Relaxed structures from a DFT study of Se at the coincidence interface of Cu(111) with Ru(0001)

They can include metastable forms and reference structures, such as a clean host or a free molecule. Learned potentials proposed many of the starting structures, and made any amorphous part.

A periodic cell (Cu90Ru48Se), relaxed in r2SCAN with the first 25 atoms held:
139
Lattice="8.8487 2.1895 0 -6.3205 6.5684 0 0 0 23.3596" pbc="T T T"
Ru 1.865 1.82 19.224
Ru -0.64 2.51 19.224
Ru 6.286 2.876 19.211
Ru 3.736 3.631 19.201
Ru 1.248 4.398 19.211
Ru -1.245 5.075 19.206
Ru 5.706 5.415 19.201
Ru -3.764 5.81 19.211
Ru 3.176 6.228 19.201
Ru -6.305 6.564 19.224
Ru 0.625 6.946 19.206
Ru -1.931 7.631 19.206
Cu 0.414 1.442 21.442
Cu 3.009 1.428 21.478
Cu 5.542 1.465 21.459
Cu 1.751 3.516 21.503
Cu -0.872 3.696 21.478
Cu 6.797 3.752 21.503
Cu 0.398 5.747 21.459
Cu -4.779 5.815 21.503
Cu -2.171 5.871 21.459
Cu 1.633 7.959 21.478
Cu 4.341 3.645 21.597
Cu -3.459 3.742 21.597
Cu 2.886 5.696 21.597
Cu 1.686 0.737 0.171
Cu -2.118 2.923 0.217
Cu 0.398 2.895 0.17
Cu 2.967 2.902 0.217
Cu 5.528 2.894 0.227
Cu 8.022 2.89 0.17
Cu -3.392 5.145 0.227
Cu -0.875 5.101 0.183
Cu 1.647 5.052 0.227
Cu -2.088 7.304 0.184
Cu 0.426 7.254 0.184
Cu 2.935 7.266 0.217
Cu 4.211 5.094 0.279
Cu -0.844 2.163 2.247
Cu 1.679 2.185 2.249
Cu -5.884 6.557 2.248
Cu -0.84 6.553 2.243
Cu 4.227 2.183 2.262
Cu 6.766 2.159 2.254
Cu -2.117 4.369 2.262
Cu 0.399 4.354 2.256
Cu 2.941 4.362 2.288
Cu 5.487 4.355 2.286
Cu 1.69 6.54 2.262
Cu -3.365 6.581 2.256
Cu 4.22 6.564 2.288
Cu 0.432 1.448 4.318
Cu 5.492 1.448 4.302
Cu 2.95 1.467 4.307
Cu -3.36 3.628 4.334
Cu -0.844 3.619 4.309
Cu 1.68 3.64 4.325
Cu 4.217 3.641 4.335
Cu 6.757 3.621 4.322
Cu -4.614 5.838 4.323
Cu -2.1 5.828 4.303
Cu 0.431 5.822 4.304
Cu 2.966 5.831 4.336
Cu 1.718 8.015 4.306
Cu -0.828 5.054 6.32
Cu -2.128 7.308 6.317
Cu 0.477 7.311 6.317
Cu 1.699 0.731 6.389
Cu -2.092 2.885 6.391
Cu 0.429 2.902 6.393
Cu 2.945 2.923 6.389
Cu 5.485 2.922 6.374
Cu 8.034 2.906 6.39
Cu -3.362 5.082 6.373
Cu 1.716 5.099 6.377
Cu 4.229 5.098 6.404
Cu 2.987 7.299 6.391
Cu 4.154 2.242 8.444
Cu 6.779 2.236 8.447
Cu -2.105 4.27 8.448
Cu -3.405 6.543 8.445
Se -0.818 6.559 8.391
Cu 1.797 6.597 8.45
Cu -0.82 2.165 8.49
Cu 1.687 2.183 8.487
Cu 0.476 4.33 8.453
Cu 5.47 4.346 8.479
Cu 2.957 4.402 8.48
Cu 4.264 6.546 8.478
Cu -5.866 6.572 8.487
Cu 2.889 1.339 10.54
Cu 5.361 1.484 10.482
Cu -2.024 5.702 10.485
Cu 0.541 5.946 10.498
Cu 1.657 8.148 10.549
Cu 0.44 1.45 10.596
Cu -3.301 3.586 10.584
Cu -0.691 3.625 10.553
Cu 4.15 3.627 10.58
Cu 1.745 3.683 10.559
Cu 6.692 3.659 10.556
Cu -4.587 5.764 10.556
Cu 2.998 5.901 10.587
Ru 3.395 2.189 12.832
Ru 0.824 2.881 12.817
Ru 7.815 3.249 12.816
Ru -1.721 3.634 12.833
Ru 5.295 4.003 12.833
Ru 2.735 4.688 12.833
Ru 4.605 6.558 12.833
Ru -4.853 6.93 12.816
Ru 2.108 7.234 12.833
Ru 0.18 5.407 12.855
Ru -2.346 6.218 12.853
Ru -0.379 7.999 12.854
Ru 1.892 1.807 14.939
Ru -0.642 2.529 14.939
Ru 6.317 2.9 14.944
Ru 1.262 4.352 14.946
Ru -1.28 5.084 14.931
Ru -3.803 5.815 14.947
Ru 0.634 6.903 14.932
Ru -1.899 7.65 14.93
Ru 2.528 8.731 14.941
Ru 3.789 3.635 14.959
Ru 5.674 5.448 14.96
Ru 3.162 6.174 14.963
Ru 3.363 2.167 17.099
Ru 0.833 2.903 17.1
Ru 7.787 3.257 17.1
Ru -1.689 3.626 17.099
Ru 5.257 3.984 17.119
Ru 2.727 4.731 17.119
Ru 0.2 5.458 17.08
Ru -2.316 6.185 17.081
Ru 4.639 6.548 17.12
Ru -4.845 6.915 17.101
Ru 2.1 7.28 17.099
Ru -0.429 8 17.082

A slab (Cu91Ru48Se), relaxed in r2SCAN with the first 25 atoms held:
140
Lattice="8.8487 2.1895 0 -6.3205 6.5684 0 0 0 34.05" pbc="T T F"
Ru 1.866 1.82 12.896
Ru -0.639 2.51 12.896
Ru 6.286 2.876 12.884
Ru 3.737 3.631 12.874
Ru 1.248 4.398 12.884
Ru -1.245 5.075 12.879
Ru 5.706 5.415 12.874
Ru -3.764 5.81 12.884
Ru 3.176 6.228 12.874
Ru -6.305 6.564 12.896
Ru 0.625 6.947 12.879
Ru -1.93 7.631 12.879
Cu 0.414 1.442 15.114
Cu 5.542 1.466 15.132
Cu 0.399 5.747 15.132
Cu -2.17 5.871 15.132
Cu 3.009 1.429 15.15
Cu 1.751 3.516 15.176
Cu -0.872 3.696 15.15
Cu 6.798 3.752 15.176
Cu -4.779 5.815 15.176
Cu 1.633 7.959 15.15
Cu 4.342 3.646 15.269
Cu -3.458 3.742 15.269
Cu 2.887 5.697 15.269
Se 2.516 8.738 4.594
Ru 7.738 3.314 6.447
Ru -4.787 6.933 6.441
Ru 2.079 7.211 6.446
Ru 3.359 2.169 6.515
Ru 0.837 2.931 6.524
Ru -1.701 3.624 6.513
Ru 5.256 3.996 6.516
Ru 2.725 4.726 6.516
Ru 0.202 5.451 6.51
Ru -2.328 6.188 6.511
Ru 4.647 6.526 6.524
Ru -0.463 8.002 6.521
Ru 1.885 1.804 8.612
Ru -0.644 2.532 8.612
Ru 6.312 2.903 8.607
Ru 3.781 3.632 8.603
Ru 1.255 4.358 8.609
Ru -1.275 5.087 8.596
Ru 5.676 5.455 8.608
Ru -3.805 5.822 8.604
Ru 3.15 6.188 8.604
Ru 0.629 6.917 8.598
Ru -1.905 7.647 8.603
Ru 2.521 8.74 8.625
Ru 0.202 5.464 10.747
Ru -2.321 6.184 10.747
Ru 3.359 2.17 10.77
Ru 0.833 2.908 10.794
Ru 7.785 3.261 10.781
Ru -1.689 3.629 10.77
Ru 5.256 3.989 10.782
Ru 2.729 4.736 10.782
Ru 4.638 6.549 10.8
Ru -4.848 6.915 10.78
Ru 2.1 7.283 10.775
Ru -0.434 8.004 10.766
Cu 1.682 0.73 17.212
Cu 0.393 2.89 17.213
Cu 8.016 2.883 17.212
Cu -0.877 5.096 17.231
Cu 0.42 7.249 17.229
Cu -2.093 7.296 17.229
Cu -2.121 2.917 17.258
Cu 2.962 2.895 17.258
Cu 5.521 2.888 17.27
Cu 1.644 5.048 17.27
Cu -3.395 5.136 17.27
Cu 4.206 5.087 17.315
Cu 2.929 7.26 17.257
Cu -0.855 2.155 19.299
Cu 1.67 2.171 19.299
Cu 4.213 2.168 19.315
Cu 6.75 2.151 19.31
Cu 0.393 4.345 19.309
Cu 5.476 4.348 19.332
Cu -2.125 4.358 19.316
Cu 2.933 4.351 19.332
Cu -5.899 6.545 19.298
Cu -0.852 6.543 19.304
Cu 1.676 6.533 19.315
Cu -3.378 6.565 19.31
Cu 4.205 6.551 19.333
Cu 0.409 1.427 21.369
Cu 2.936 1.435 21.375
Cu 5.468 1.428 21.375
Cu -3.383 3.617 21.387
Cu -0.86 3.613 21.374
Cu 1.667 3.617 21.378
Cu 4.201 3.618 21.386
Cu 6.733 3.612 21.379
Cu -4.645 5.813 21.379
Cu -2.12 5.81 21.375
Cu 0.407 5.805 21.374
Cu 2.937 5.807 21.387
Cu 1.68 7.994 21.375
Cu 1.67 0.699 23.44
Cu -2.122 2.885 23.444
Cu 0.404 2.885 23.439
Cu 2.933 2.888 23.443
Cu 5.463 2.886 23.443
Cu 7.992 2.885 23.44
Cu -3.386 5.078 23.443
Cu -0.859 5.075 23.439
Cu 1.668 5.076 23.443
Cu 4.198 5.076 23.448
Cu -2.122 7.267 23.439
Cu 0.407 7.265 23.439
Cu 2.935 7.267 23.444
Cu -0.861 2.148 25.499
Cu 1.666 2.149 25.499
Cu 4.195 2.149 25.499
Cu 6.724 2.149 25.498
Cu -2.125 4.339 25.499
Cu 0.402 4.338 25.498
Cu 2.931 4.339 25.501
Cu 5.46 4.338 25.502
Cu -5.917 6.528 25.499
Cu -3.389 6.529 25.498
Cu -0.861 6.528 25.496
Cu 1.667 6.528 25.499
Cu 4.196 6.528 25.502
Cu 0.403 1.416 27.541
Cu 2.931 1.417 27.54
Cu 5.46 1.416 27.54
Cu -3.389 3.606 27.543
Cu -0.861 3.606 27.541
Cu 1.667 3.606 27.541
Cu 4.196 3.606 27.542
Cu 6.724 3.606 27.542
Cu -4.653 5.796 27.541
Cu -2.125 5.796 27.539
Cu 0.403 5.795 27.539
Cu 2.931 5.796 27.542
Cu 1.667 7.985 27.541

A slab (Cu91Ru48Se), relaxed in r2SCAN with the first 25 atoms held:
140
Lattice="8.8487 2.1895 0 -6.3205 6.5684 0 0 0 34.05" pbc="T T F"
Ru 1.866 1.82 12.896
Ru -0.639 2.51 12.896
Ru 6.286 2.876 12.884
Ru 3.737 3.631 12.874
Ru 1.248 4.398 12.884
Ru -1.245 5.075 12.879
Ru 5.706 5.415 12.874
Ru -3.764 5.81 12.884
Ru 3.176 6.228 12.874
Ru -6.305 6.564 12.896
Ru 0.625 6.947 12.879
Ru -1.93 7.631 12.879
Cu 0.414 1.442 15.114
Cu 5.542 1.466 15.132
Cu 0.399 5.747 15.132
Cu -2.17 5.871 15.132
Cu 3.009 1.429 15.15
Cu 1.751 3.516 15.176
Cu -0.872 3.696 15.15
Cu 6.798 3.752 15.176
Cu -4.779 5.815 15.176
Cu 1.633 7.959 15.15
Cu 4.342 3.646 15.269
Cu -3.458 3.742 15.269
Cu 2.887 5.697 15.269
Se 0.407 1.441 4.551
Ru 3.391 2.182 6.507
Ru 0.833 2.922 6.454
Ru 7.764 3.257 6.458
Ru -1.721 3.653 6.505
Ru 5.254 3.998 6.522
Ru 2.731 4.726 6.522
Ru 0.196 5.456 6.516
Ru -2.326 6.188 6.517
Ru 4.623 6.548 6.521
Ru -4.839 6.903 6.454
Ru 2.09 7.247 6.505
Ru -0.432 8.006 6.517
Ru 1.887 1.809 8.601
Ru -0.643 2.536 8.601
Ru 6.296 2.9 8.64
Ru 3.776 3.634 8.598
Ru 1.26 4.374 8.638
Ru -1.269 5.087 8.594
Ru 5.679 5.449 8.598
Ru -3.794 5.809 8.639
Ru 3.156 6.19 8.598
Ru 0.624 6.922 8.593
Ru -1.912 7.644 8.594
Ru 2.52 8.739 8.601
Ru 3.36 2.171 10.773
Ru 0.833 2.907 10.769
Ru 7.784 3.262 10.769
Ru -1.69 3.629 10.773
Ru 5.253 3.991 10.795
Ru 2.729 4.735 10.793
Ru 0.199 5.464 10.759
Ru -2.317 6.186 10.759
Ru 4.636 6.548 10.794
Ru -4.848 6.915 10.769
Ru 2.1 7.284 10.773
Ru -0.433 8.003 10.76
Cu 1.682 0.729 17.213
Cu 0.393 2.89 17.213
Cu 8.016 2.883 17.213
Cu -0.877 5.096 17.23
Cu 0.42 7.249 17.229
Cu -2.093 7.296 17.229
Cu -2.122 2.916 17.258
Cu 2.962 2.894 17.257
Cu 5.521 2.888 17.27
Cu 1.644 5.048 17.27
Cu -3.395 5.136 17.271
Cu 4.206 5.087 17.315
Cu 2.93 7.26 17.257
Cu -0.855 2.154 19.299
Cu 1.67 2.171 19.299
Cu 4.213 2.168 19.314
Cu 6.75 2.15 19.31
Cu 0.392 4.344 19.31
Cu 2.933 4.35 19.332
Cu 5.475 4.348 19.333
Cu -2.125 4.358 19.315
Cu -5.899 6.544 19.299
Cu -0.852 6.542 19.304
Cu 1.676 6.532 19.314
Cu -3.378 6.564 19.311
Cu 4.205 6.551 19.333
Cu 0.409 1.427 21.369
Cu 2.936 1.434 21.375
Cu 5.467 1.427 21.375
Cu -3.383 3.617 21.387
Cu -0.861 3.612 21.375
Cu 1.666 3.616 21.379
Cu 4.201 3.617 21.386
Cu 6.733 3.612 21.379
Cu -4.645 5.812 21.38
Cu -2.12 5.809 21.375
Cu 0.406 5.805 21.375
Cu 2.937 5.807 21.387
Cu 1.679 7.993 21.375
Cu 1.67 0.699 23.44
Cu -2.123 2.884 23.445
Cu 0.403 2.884 23.44
Cu 2.932 2.887 23.444
Cu 5.463 2.885 23.443
Cu 7.992 2.884 23.44
Cu -3.386 5.077 23.444
Cu -0.86 5.074 23.439
Cu 1.668 5.075 23.443
Cu 4.198 5.076 23.448
Cu -2.123 7.266 23.439
Cu 0.407 7.264 23.439
Cu 2.935 7.266 23.444
Cu -0.862 2.147 25.5
Cu 1.666 2.148 25.499
Cu 4.195 2.148 25.499
Cu 6.724 2.148 25.498
Cu -2.125 4.338 25.5
Cu 0.402 4.337 25.498
Cu 2.93 4.338 25.502
Cu 5.459 4.337 25.502
Cu -5.917 6.528 25.5
Cu -3.39 6.528 25.498
Cu -0.862 6.527 25.497
Cu 1.667 6.527 25.499
Cu 4.196 6.528 25.502
Cu 0.402 1.416 27.542
Cu 2.931 1.416 27.541
Cu 5.459 1.415 27.54
Cu -3.389 3.605 27.544
Cu -0.862 3.605 27.542
Cu 1.666 3.605 27.542
Cu 4.195 3.605 27.543
Cu 6.723 3.605 27.543
Cu -4.653 5.795 27.542
Cu -2.125 5.795 27.54
Cu 0.402 5.794 27.54
Cu 2.931 5.795 27.543
Cu 1.667 7.984 27.541

A slab (Cu91Ru48Se), relaxed in r2SCAN with the first 25 atoms held:
140
Lattice="8.8487 2.1895 0 -6.3205 6.5684 0 0 0 34.05" pbc="T T F"
Ru 1.866 1.82 12.896
Ru -0.639 2.51 12.896
Ru 6.286 2.876 12.884
Ru 3.737 3.631 12.874
Ru 1.248 4.398 12.884
Ru -1.245 5.075 12.879
Ru 5.706 5.415 12.874
Ru -3.764 5.81 12.884
Ru 3.176 6.228 12.874
Ru -6.305 6.564 12.896
Ru 0.625 6.947 12.879
Ru -1.93 7.631 12.879
Cu 0.414 1.442 15.114
Cu 5.542 1.466 15.132
Cu 0.399 5.747 15.132
Cu -2.17 5.871 15.132
Cu 3.009 1.429 15.15
Cu 1.751 3.516 15.176
Cu -0.872 3.696 15.15
Cu 6.798 3.752 15.176
Cu -4.779 5.815 15.176
Cu 1.633 7.959 15.15
Cu 4.342 3.646 15.269
Cu -3.458 3.742 15.269
Cu 2.887 5.697 15.269
Ru 3.356 2.174 6.508
Ru 0.827 2.9 6.508
Ru 7.785 3.263 6.508
Ru -1.699 3.627 6.508
Ru 5.254 3.995 6.511
Ru 2.727 4.726 6.511
Ru 0.198 5.454 6.505
Ru -2.33 6.185 6.505
Ru 4.624 6.549 6.511
Ru -4.857 6.917 6.508
Ru 2.098 7.28 6.508
Ru -0.433 8.009 6.505
Ru 1.885 1.807 8.612
Ru -0.643 2.534 8.613
Ru 6.309 2.902 8.607
Ru 3.78 3.632 8.605
Ru 1.255 4.361 8.606
Ru -1.275 5.088 8.6
Ru 5.677 5.453 8.605
Ru -3.803 5.819 8.607
Ru 3.151 6.186 8.604
Ru 0.624 6.916 8.599
Ru -1.909 7.646 8.6
Ru 2.519 8.74 8.613
Ru 3.361 2.171 10.775
Ru 0.833 2.906 10.779
Ru 7.785 3.262 10.782
Ru -1.691 3.63 10.775
Ru 5.254 3.99 10.788
Ru 2.728 4.734 10.787
Ru 0.201 5.462 10.754
Ru -2.319 6.185 10.754
Ru 4.636 6.549 10.787
Ru -4.848 6.915 10.78
Ru 2.099 7.283 10.775
Ru -0.432 8.004 10.753
Cu 1.681 0.728 17.215
Cu 0.393 2.89 17.212
Cu 8.016 2.883 17.212
Cu -0.878 5.096 17.228
Cu 0.42 7.249 17.229
Cu -2.093 7.296 17.23
Cu -2.122 2.916 17.263
Cu 2.962 2.895 17.258
Cu 5.521 2.888 17.269
Cu 1.644 5.047 17.27
Cu -3.396 5.136 17.27
Cu 4.206 5.086 17.313
Cu 2.93 7.261 17.258
Cu 6.75 2.15 19.308
Cu -0.854 2.153 19.3
Cu 1.669 2.171 19.298
Cu 4.213 2.168 19.314
Cu 0.392 4.344 19.308
Cu 5.473 4.346 19.334
Cu -2.124 4.36 19.317
Cu 2.933 4.351 19.334
Cu -5.901 6.544 19.301
Cu -0.85 6.541 19.306
Cu 1.676 6.532 19.313
Cu 4.205 6.549 19.332
Cu -3.378 6.564 19.31
Cu 0.411 1.425 21.372
Cu 2.936 1.434 21.375
Cu 5.468 1.427 21.372
Cu -3.383 3.617 21.384
Cu -0.86 3.612 21.373
Cu 1.667 3.617 21.377
Cu 4.198 3.616 21.389
Cu 6.732 3.611 21.376
Cu -4.645 5.812 21.377
Cu -2.12 5.813 21.377
Cu 0.41 5.805 21.378
Cu 2.936 5.81 21.39
Cu 1.678 7.991 21.377
Cu 1.672 0.695 23.445
Cu -2.122 2.882 23.44
Cu 0.404 2.881 23.436
Cu 2.929 2.886 23.448
Cu 5.462 2.886 23.44
Cu 7.99 2.884 23.436
Cu -3.383 5.076 23.44
Cu -0.859 5.071 23.435
Cu 1.668 5.069 23.448
Cu 4.2 5.076 23.444
Cu -2.121 7.268 23.445
Cu 0.402 7.266 23.445
Cu 2.94 7.268 23.45
Cu 1.66 2.149 25.501
Cu -0.869 2.153 25.508
Cu 4.2 2.153 25.501
Cu 6.72 2.161 25.511
Cu -2.125 4.327 25.508
Cu 0.394 4.327 25.51
Cu 2.946 4.342 25.498
Cu 5.469 4.342 25.511
Cu -5.928 6.538 25.497
Cu -3.387 6.521 25.501
Cu -0.864 6.511 25.494
Cu 1.668 6.527 25.479
Cu 4.209 6.524 25.514
Cu 0.416 1.414 27.543
Cu 2.931 1.415 27.542
Cu 5.448 1.384 27.529
Cu 1.699 3.61 27.529
Cu 4.188 3.593 27.543
Cu -4.674 5.82 27.531
Cu -2.131 5.806 27.543
Cu 0.418 5.809 27.527
Cu 2.911 5.801 27.528
Cu 1.672 7.962 27.528
Cu 6.722 3.522 27.593
Cu -3.459 3.647 27.595
Cu -0.789 3.644 27.592
Se -2.123 2.873 29.354

A slab (Cu90Ru48Se), relaxed in r2SCAN with the first 25 atoms held:
139
Lattice="8.8487 2.1895 0 -6.3205 6.5684 0 0 0 34.05" pbc="T T F"
Ru 1.866 1.82 12.896
Ru -0.639 2.51 12.896
Ru 6.286 2.876 12.884
Ru 3.737 3.631 12.874
Ru 1.248 4.398 12.884
Ru -1.245 5.075 12.879
Ru 5.706 5.415 12.874
Ru -3.764 5.81 12.884
Ru 3.176 6.228 12.874
Ru -6.305 6.564 12.896
Ru 0.625 6.947 12.879
Ru -1.93 7.631 12.879
Cu 0.414 1.442 15.114
Cu 5.542 1.466 15.132
Cu 0.399 5.747 15.132
Cu -2.17 5.871 15.132
Cu 3.009 1.429 15.15
Cu 1.751 3.516 15.176
Cu -0.872 3.696 15.15
Cu 6.798 3.752 15.176
Cu -4.779 5.815 15.176
Cu 1.633 7.959 15.15
Cu 4.342 3.646 15.269
Cu -3.458 3.742 15.269
Cu 2.887 5.697 15.269
Se -1.28 5.091 4.591
Ru -1.716 3.562 6.444
Ru 0.264 5.47 6.444
Ru -2.379 6.237 6.445
Ru 5.897 1.474 6.52
Ru 3.356 2.173 6.513
Ru 0.852 2.877 6.525
Ru 7.781 3.265 6.513
Ru 5.256 3.994 6.516
Ru 2.726 4.73 6.517
Ru 4.594 6.542 6.527
Ru -4.855 6.92 6.515
Ru 2.099 7.278 6.513
Ru 1.883 1.809 8.616
Ru -0.646 2.538 8.611
Ru 6.308 2.9 8.609
Ru 3.779 3.633 8.604
Ru 1.253 4.366 8.607
Ru -1.275 5.088 8.612
Ru 5.682 5.453 8.605
Ru -3.799 5.821 8.606
Ru 3.156 6.187 8.607
Ru 0.624 6.913 8.598
Ru -1.91 7.644 8.6
Ru 2.518 8.74 8.61
Ru 3.363 2.17 10.77
Ru 0.833 2.906 10.793
Ru 7.785 3.264 10.775
Ru -1.691 3.63 10.775
Ru 5.255 3.992 10.782
Ru 2.726 4.734 10.782
Ru 0.2 5.463 10.753
Ru -2.319 6.185 10.753
Ru 4.635 6.549 10.799
Ru -4.847 6.913 10.775
Ru 2.098 7.282 10.77
Ru -0.433 8.006 10.766
Cu 1.682 0.729 17.215
Cu 0.394 2.89 17.213
Cu 8.016 2.884 17.214
Cu -0.877 5.096 17.229
Cu 0.42 7.25 17.23
Cu -2.094 7.297 17.229
Cu -2.12 2.917 17.259
Cu 2.962 2.895 17.258
Cu 5.521 2.888 17.27
Cu 1.645 5.048 17.269
Cu -3.395 5.136 17.27
Cu 4.208 5.087 17.314
Cu 2.93 7.261 17.259
Cu -0.854 2.155 19.301
Cu 1.67 2.17 19.298
Cu 4.213 2.168 19.316
Cu 6.749 2.151 19.311
Cu 0.392 4.345 19.308
Cu 5.476 4.349 19.333
Cu -2.125 4.359 19.316
Cu 2.933 4.351 19.331
Cu -5.9 6.543 19.3
Cu -0.854 6.543 19.304
Cu 1.674 6.532 19.314
Cu 4.205 6.55 19.332
Cu -3.377 6.563 19.311
Cu 0.41 1.428 21.37
Cu 2.937 1.434 21.375
Cu 5.466 1.43 21.376
Cu -3.382 3.622 21.387
Cu -0.86 3.617 21.376
Cu 1.667 3.617 21.375
Cu 4.201 3.62 21.383
Cu 6.733 3.615 21.38
Cu -4.644 5.812 21.381
Cu -2.121 5.812 21.383
Cu 0.403 5.806 21.375
Cu 2.936 5.809 21.384
Cu 1.678 7.995 21.375
Cu 1.676 0.694 23.438
Cu -2.122 2.892 23.443
Cu 0.406 2.885 23.437
Cu 2.935 2.886 23.436
Cu 5.461 2.888 23.441
Cu 7.992 2.885 23.438
Cu -0.862 5.076 23.45
Cu 1.665 5.074 23.435
Cu 4.197 5.08 23.442
Cu -2.123 7.264 23.449
Cu 0.4 7.262 23.436
Cu 2.933 7.265 23.441
Cu -3.384 5.079 23.454
Cu -0.865 2.15 25.489
Cu 1.667 2.145 25.485
Cu 4.196 2.142 25.497
Cu 6.726 2.146 25.488
Cu 0.395 4.341 25.496
Cu 2.93 4.339 25.487
Cu 5.462 4.341 25.488
Cu -2.125 4.362 25.536
Cu -5.914 6.532 25.489
Cu -3.369 6.518 25.535
Cu -0.881 6.518 25.531
Cu 1.663 6.529 25.484
Cu 4.202 6.534 25.5
Cu 0.407 1.41 27.538
Cu 2.92 1.441 27.508
Cu 5.471 1.44 27.509
Cu -3.403 3.587 27.511
Cu -0.848 3.586 27.51
Cu 1.663 3.613 27.537
Cu 4.191 3.602 27.537
Cu 6.728 3.614 27.538
Cu -4.677 5.797 27.511
Cu 0.427 5.795 27.506
Cu 2.937 5.797 27.537
Cu 1.659 7.986 27.536

A slab (Cu91Ru48Se), relaxed in r2SCAN with the first 25 atoms held:
140
Lattice="8.8487 2.1895 0 -6.3205 6.5684 0 0 0 34.05" pbc="T T F"
Ru 1.866 1.82 12.896
Ru -0.639 2.51 12.896
Ru 6.286 2.876 12.884
Ru 3.737 3.631 12.874
Ru 1.248 4.398 12.884
Ru -1.245 5.075 12.879
Ru 5.706 5.415 12.874
Ru -3.764 5.81 12.884
Ru 3.176 6.228 12.874
Ru -6.305 6.564 12.896
Ru 0.625 6.947 12.879
Ru -1.93 7.631 12.879
Cu 0.414 1.442 15.114
Cu 5.542 1.466 15.132
Cu 0.399 5.747 15.132
Cu -2.17 5.871 15.132
Cu 3.009 1.429 15.15
Cu 1.751 3.516 15.176
Cu -0.872 3.696 15.15
Cu 6.798 3.752 15.176
Cu -4.779 5.815 15.176
Cu 1.633 7.959 15.15
Cu 4.342 3.646 15.269
Cu -3.458 3.742 15.269
Cu 2.887 5.697 15.269
Ru 3.356 2.174 6.508
Ru 0.828 2.9 6.508
Ru 7.784 3.263 6.508
Ru -1.699 3.627 6.508
Ru 5.254 3.994 6.511
Ru 2.727 4.726 6.511
Ru 0.198 5.454 6.505
Ru -2.33 6.185 6.505
Ru 4.625 6.549 6.51
Ru -4.856 6.917 6.508
Ru 2.098 7.28 6.508
Ru -0.433 8.009 6.505
Ru 1.885 1.807 8.613
Ru -0.643 2.535 8.613
Ru 6.309 2.902 8.607
Ru 3.78 3.632 8.605
Ru 1.255 4.361 8.606
Ru -1.274 5.088 8.6
Ru 5.677 5.453 8.605
Ru -3.803 5.819 8.606
Ru 3.152 6.186 8.604
Ru 0.624 6.916 8.599
Ru -1.909 7.646 8.6
Ru 2.519 8.74 8.613
Ru 3.361 2.171 10.775
Ru 0.833 2.907 10.781
Ru 7.785 3.262 10.78
Ru -1.691 3.63 10.776
Ru 5.255 3.989 10.788
Ru 2.728 4.734 10.787
Ru 0.201 5.462 10.754
Ru -2.319 6.185 10.752
Ru 4.636 6.55 10.787
Ru -4.848 6.915 10.78
Ru 2.099 7.283 10.776
Ru -0.433 8.005 10.754
Cu 1.682 0.729 17.213
Cu 0.392 2.89 17.214
Cu 8.015 2.883 17.212
Cu -0.877 5.096 17.23
Cu 0.419 7.249 17.229
Cu -2.094 7.296 17.229
Cu -2.122 2.916 17.258
Cu 2.962 2.894 17.258
Cu 5.521 2.888 17.269
Cu 1.644 5.047 17.271
Cu -3.395 5.135 17.271
Cu 4.206 5.087 17.314
Cu 2.929 7.261 17.257
Cu 6.75 2.15 19.308
Cu -0.855 2.154 19.302
Cu 1.669 2.17 19.299
Cu 4.213 2.169 19.314
Cu 0.392 4.344 19.31
Cu 5.475 4.348 19.331
Cu -2.126 4.358 19.316
Cu 2.933 4.35 19.335
Cu -5.899 6.546 19.298
Cu -0.852 6.542 19.307
Cu 1.676 6.532 19.315
Cu 4.203 6.55 19.332
Cu -3.377 6.563 19.309
Cu 0.411 1.426 21.375
Cu 2.936 1.432 21.371
Cu 5.468 1.428 21.373
Cu -3.385 3.618 21.384
Cu -0.86 3.613 21.376
Cu 1.665 3.617 21.38
Cu 4.202 3.616 21.386
Cu 6.732 3.611 21.377
Cu -4.644 5.812 21.378
Cu -2.122 5.809 21.381
Cu 0.406 5.803 21.375
Cu 2.937 5.809 21.393
Cu 1.681 7.995 21.371
Cu 1.676 0.698 23.445
Cu -2.123 2.884 23.436
Cu 0.403 2.885 23.446
Cu 2.931 2.885 23.435
Cu 5.463 2.884 23.444
Cu 7.991 2.885 23.441
Cu -3.389 5.07 23.448
Cu -0.858 5.073 23.444
Cu 1.667 5.073 23.448
Cu 4.197 5.073 23.448
Cu -2.121 7.265 23.439
Cu 0.408 7.263 23.43
Cu 2.931 7.27 23.448
Cu 4.192 2.149 25.488
Cu 6.724 2.144 25.487
Cu -0.862 2.158 25.509
Cu 1.671 2.161 25.507
Cu -2.116 4.327 25.507
Cu 0.402 4.337 25.522
Cu 2.921 4.332 25.512
Cu 5.462 4.338 25.49
Cu -5.912 6.542 25.498
Cu -3.379 6.516 25.496
Cu -0.853 6.522 25.506
Cu 1.654 6.525 25.506
Cu 4.18 6.524 25.5
Cu 0.408 1.401 27.548
Cu 2.951 1.394 27.524
Cu 5.458 1.433 27.526
Cu -3.418 3.597 27.525
Cu 4.21 3.595 27.527
Cu 6.708 3.595 27.527
Cu -4.653 5.794 27.537
Cu -2.141 5.796 27.546
Cu 2.939 5.807 27.548
Cu 1.674 8.012 27.524
Cu -0.921 3.572 27.601
Cu 1.723 3.568 27.602
Cu 0.404 5.863 27.598
Se 0.401 4.339 29.377
